HSE06 predicts that electrons in Ca3Ge2As4 (P21/c) has a S at carrier concentration 1e+18 cm⁻³ and T = 600 K of -622 μV K⁻¹, a S at carrier concentration 1e+19 cm⁻³ and T = 600 K of -424 μV K⁻¹, a S at carrier concentration 1e+20 cm⁻³ and T = 600 K of -231 μV K⁻¹ and a S at carrier concentration 1e+21 cm⁻³ and T = 600 K of -59 μV K⁻¹.
HSE06+SOC predicts that electrons in AgAlSnS4 (Imma) has a S at carrier concentration 1e+18 cm⁻³ and T = 600 K of -400 μV K⁻¹, a S at carrier concentration 1e+19 cm⁻³ and T = 600 K of -211 μV K⁻¹ and a S at carrier concentration 1e+20 cm⁻³ and T = 600 K of -78 μV K⁻¹.
r2SCAN+SOC gives holes in Ba3 Nb2 O9 Sr1 (P63/mmc) a S at carrier concentration 1e+18 cm⁻³ and T = 600 K of 722 μV K⁻¹, a S at carrier concentration 1e+19 cm⁻³ and T = 600 K of 524 μV K⁻¹, a S at carrier concentration 1e+20 cm⁻³ and T = 600 K of 327 μV K⁻¹ and a S at carrier concentration 1e+21 cm⁻³ and T = 600 K of 146 μV K⁻¹.
HSE06 predicts that electrons in ErBi2O4I (P4/mmm) has a S at carrier concentration 1e+18 cm⁻³ and T = 600 K of -404 μV K⁻¹, a S at carrier concentration 1e+19 cm⁻³ and T = 600 K of -214 μV K⁻¹ and a S at carrier concentration 1e+20 cm⁻³ and T = 600 K of -72 μV K⁻¹.
r2SCAN+SOC gives electron transport in Ba2 F6 Mg1 (I4/mmm) a S at carrier concentration 1e+18 cm⁻³ and T = 600 K of -536 μV K⁻¹, a S at carrier concentration 1e+19 cm⁻³ and T = 600 K of -340 μV K⁻¹, a S at carrier concentration 1e+20 cm⁻³ and T = 600 K of -158 μV K⁻¹ and a S at carrier concentration 1e+21 cm⁻³ and T = 600 K of -55 μV K⁻¹.
HSE06+SOC gives electron transport in K1 P2 S6 Sb1 (P21) a S at carrier concentration 1e+18 cm⁻³ and T = 600 K of -706 μV K⁻¹, a S at carrier concentration 1e+19 cm⁻³ and T = 600 K of -508 μV K⁻¹, a S at carrier concentration 1e+20 cm⁻³ and T = 600 K of -310 μV K⁻¹ and a S at carrier concentration 1e+21 cm⁻³ and T = 600 K of -115 μV K⁻¹.
HSE06+SOC gives electron transport in O6 V2 Zn1 (P-1) a S at carrier concentration 1e+18 cm⁻³ and T = 600 K of -757 μV K⁻¹, a S at carrier concentration 1e+19 cm⁻³ and T = 600 K of -558 μV K⁻¹, a S at carrier concentration 1e+20 cm⁻³ and T = 600 K of -361 μV K⁻¹ and a S at carrier concentration 1e+21 cm⁻³ and T = 600 K of -168 μV K⁻¹.
r2SCAN+SOC gives holes in Bi2 Li3 Sm1 (P-3m1) (remark: The undoped crystal's own electrons and holes change the coefficient by 10 μV/K or more up to 10²⁰ per cm³ at 300 K, up to 10²⁰ at 600 K and up to 10²⁰ at 900 K, and the second set's often at heavier doping and lower temperature too. Those values, of which some even have their sign reversed, hang on the overlap, and on giving electrons and holes the same relaxation time. r2SCAN can close a real gap. In the DFT code and without spin-orbit coupling, HSE06 gives these bands no gap) a S at carrier concentration 1e+18 cm⁻³ and T = 600 K of -22 μV K⁻¹, a S at carrier concentration 1e+19 cm⁻³ and T = 600 K of -21 μV K⁻¹, a S at carrier concentration 1e+20 cm⁻³ and T = 600 K of -10 μV K⁻¹ and a S at carrier concentration 1e+21 cm⁻³ and T = 600 K of 31 μV K⁻¹.
HSE06+SOC predicts that electrons in LiNO3·3H2O (Cmcm) has a S at carrier concentration 1e+18 cm⁻³ and T = 600 K of -716 μV K⁻¹, a S at carrier concentration 1e+19 cm⁻³ and T = 600 K of -517 μV K⁻¹, a S at carrier concentration 1e+20 cm⁻³ and T = 600 K of -320 μV K⁻¹ and a S at carrier concentration 1e+21 cm⁻³ and T = 600 K of -133 μV K⁻¹.
HSE06+SOC predicts that electron transport in In2 S1 (P31m) has a S at carrier concentration 1e+18 cm⁻³ and T = 600 K of 67 μV K⁻¹, a S at carrier concentration 1e+19 cm⁻³ and T = 600 K of 66 μV K⁻¹, a S at carrier concentration 1e+20 cm⁻³ and T = 600 K of 46 μV K⁻¹ and a S at carrier concentration 1e+21 cm⁻³ and T = 600 K of -71 μV K⁻¹.
r2SCAN+SOC gives holes in C10H14CuIS2 (C2/m) (remark: The holes are so heavy that they may hop rather than move in bands, which the calculation assumes) a S at carrier concentration 1e+18 cm⁻³ and T = 600 K of 731 μV K⁻¹, a S at carrier concentration 1e+19 cm⁻³ and T = 600 K of 532 μV K⁻¹, a S at carrier concentration 1e+20 cm⁻³ and T = 600 K of 333 μV K⁻¹ and a S at carrier concentration 1e+21 cm⁻³ and T = 600 K of 125 μV K⁻¹.
r2SCAN+SOC predicts that holes in Br3 Cd1 Rb1 (Pnma) has a S at carrier concentration 1e+18 cm⁻³ and T = 600 K of 782 μV K⁻¹, a S at carrier concentration 1e+19 cm⁻³ and T = 600 K of 583 μV K⁻¹, a S at carrier concentration 1e+20 cm⁻³ and T = 600 K of 386 μV K⁻¹ and a S at carrier concentration 1e+21 cm⁻³ and T = 600 K of 192 μV K⁻¹.